Calculated properties

## stepped Si(001)-(2×1) with rebonded SB steps, H-terminated except at the reaction site, reaction GeH4(g) → GeH3* + H* (dissociative adsorption) at the two atoms of the upper terrace's last dimer (bare Si and bare Si), surface supercell of 4.73 nm²
transition-state theory on HSE06-D3(BJ)//r2SCAN+rVV10 with a CCSD(T) cluster correction results
remark: r2SCAN+rVV10 missed its lab check on barriers
log10 of the rate of crossing the barrier in s⁻¹ (from the gas at 1 Torr, per free site, 400 °C): 0.3
log10 of the rate of crossing the barrier in s⁻¹ (from the gas at 1 Torr, per free site, 600 °C): 0.9
log10 of the rate of crossing the barrier in s⁻¹ (from the gas at 1 Torr, per free site, 800 °C): 1.3
log10 of the rate of crossing the barrier in s⁻¹ (from the gas at 1 Torr, per free site, 1000 °C): 1.6

## otherwise H-terminated Si(001)-(2×1), reaction SnH4(g) → SnH3* + H* (dissociative adsorption; SnH3 goes to the Ge atom and H to the Si atom) at the two atoms of one dimer (bare Si and bare Ge), surface supercell of 2.36 nm²
transition-state theory on rev-vdW-DF2//r2SCAN+rVV10 results
remark: r2SCAN+rVV10 missed its lab check on barriers
log10 of the rate of crossing the barrier in s⁻¹ (from the gas at 1 Torr, per free site, 600 °C): 4.5
log10 of the rate of crossing the barrier in s⁻¹ (from the gas at 1 Torr, per free site, 800 °C): 4.2
log10 of the rate of crossing the barrier in s⁻¹ (from the gas at 1 Torr, per free site, 1000 °C): 4.0
log10 of the rate constant of crossing the barrier in s⁻¹ (from the adsorbed state, 400 °C): 11.6
log10 of the rate constant of crossing the barrier in s⁻¹ (from the adsorbed state, 600 °C): 11.8
log10 of the rate constant of crossing the barrier in s⁻¹ (from the adsorbed state, 800 °C): 11.9

## low-cristobalite SiO2(101) with 4.9 single silanol groups per square nanometre, reaction O-Ru(C5H5)(CO)2* + H2O → O-Ru(OH)(CO)2* + CpH (co-reactant's ligand exchange; following O-H* + RuCpEt(CO)2 → O-Ru(C5H5)(CO)2* + C2H6; the grafted Ru is bonded to one O of the surface), surface supercell of 1.63 nm²
transition-state theory on RPBE//r2SCAN+rVV10 results
remark: r2SCAN+rVV10 missed its lab check on barriers; the products lie above the transition state
log10 of the rate of crossing the barrier in s⁻¹ (from the gas at 1 Torr, per free site, 100 °C): -14.6
log10 of the rate of crossing the barrier in s⁻¹ (from the gas at 1 Torr, per free site, 200 °C): -11.1
log10 of the rate of crossing the barrier in s⁻¹ (from the gas at 1 Torr, per free site, 300 °C): -8.8
log10 of the rate of crossing the barrier in s⁻¹ (from the gas at 1 Torr, per free site, 400 °C): -7.1